Simulation summary

1. rubidium scandium oxide (RbScO₂) (Pna2₁, no. 33), (011) surface: r²SCAN specific surface energy 0.88 J m-2
2. NH₄Mo₅S₁₀·2NH₃ (010) (Pm, no. 6): rev-vdW-DF2 specific surface energy 0.23 J m-2
3. CaYGa4 (P6/mmm), (0001) surface: r²SCAN specific surface energy 1.09 J m-2
4. Zr₇W₂Ge₂C₈ (0001) (P6₃/mmc, no. 194): LDA specific surface energy 1.36 J m-2
5. Ta₉C₂N₇ (011̄2) (R3̄m, no. 166): r²SCAN specific surface energy 2.70 J m-2
6. Si₂As₄Se (100) (Pnma, no. 62): r2SCAN+rVV10 specific surface energy 0.11 J m-2
7. KMg₃Pd(AsO₄)₃ (101̄) (C2/c, no. 15): r²SCAN specific surface energy 0.77 J m-2
8. BeCdSi₂As₄ (102) (I4̄, no. 82): r²SCAN specific surface energy 0.76 J m-2
9. intermetallic ZrNiSn (100) (Pnma, no. 62): r²SCAN (remark: perhaps lowered by a distortion) specific surface energy 1.63 J m-2
10. PbGe₇O₁₆ (101) (P2, no. 3): r²SCAN (remark: may be polar) specific surface energy 0.94 J m-2
11. Cu(HSO₄)₂ (011) (P2₁/c, no. 14): PBEsol specific surface energy 0.02 J m-2
12. Y2Ni4Ga3 (Cmce), (041) surface, no spin: r²SCAN specific surface energy 1.47 J m-2
13. intermetallic Ti₆Ru₆OsAl (134̄1) (R3̄, no. 148): r²SCAN specific surface energy 3.07 J m-2
14. mercury beryllium selenide (Hg₄BeSe₅) (I4̄, no. 82), (132) surface: r2SCAN+rVV10 specific surface energy 0.36 J m-2
15. HgTe (F-43m), (110) surface: r2SCAN+rVV10 specific surface energy 0.26 J m-2
16. LuOF (0001) (R3̄m, no. 166): r²SCAN specific surface energy 0.53 J m-2
17. AgCu2Se2 (P-421m), (001) surface: r²SCAN specific surface energy 0.31 J m-2
18. copper sulfide (Cu₄S₃) (P2₁2₁2, no. 18), (001) surface: r²SCAN specific surface energy 0.47 J m-2
19. LiTaO3 (Pnma), (021) surface: r²SCAN specific surface energy 0.81 J m-2
20. intermetallic NaPd₅ (202̄1) (P6/mmm, no. 191): r²SCAN specific surface energy 1.27 J m-2
21. intermetallic Sc₈Ag₄Ga₃Sn (211) (Pm3̄m, no. 221): PBEsol specific surface energy 1.44 J m-2
22. zirconium tantalum nitride (Zr₉Ta₇N₂₄) (R3̄, no. 148), (0001) surface: r²SCAN specific surface energy 1.36 J m-2
23. Ag4CuCd7In4Se15I (P1), (11-1) surface: r²SCAN specific surface energy 0.35 J m-2
24. rubidium rhenium oxide (RbReO₄) (I4₁/a, no. 88), (001) surface: r²SCAN specific surface energy 0.18 J m-2
25. intermetallic Mn₉Cu₂Al₅ (001) (P4/mmm, no. 123): r²SCAN specific surface energy 1.82 J m-2
26. MgGa2SnN4 (I-42m), (112) surface: r²SCAN (remark: may be polar) specific surface energy 2.05 J m-2
27. strontium calcium germanide (SrCaGe) (Pnma, no. 62), (100) surface: r2SCAN+rVV10 specific surface energy 0.78 J m-2
28. Nb₆Si₂O₁₁ (201̄) (C2/m, no. 12): r²SCAN specific surface energy 1.05 J m-2
29. lithium molybdenum selenide (Li₂Mo₃Se₄) (R3̄, no. 148), (022̄1) surface: r²SCAN specific surface energy 0.54 J m-2
30. KZnP (P63/mmc), (11-22) surface: r²SCAN specific surface energy 0.57 J m-2
31. intermetallic Co₂NbAl (101̄6) (P6₃/mmc, no. 194): r²SCAN specific surface energy 2.62 J m-2
32. YPt₇O₁₅F (101̄1) (R3, no. 146): r²SCAN specific surface energy 1.22 J m-2